Simulation summary

the reaction H2* + Cl* → HCl* + H* on Ru(0001) was studied in r²SCAN+rVV10//rev-vdW-DF2 (remark: not checked against measurements), where its reaction energy (each species adsorbed separately) equals 1.42 eV.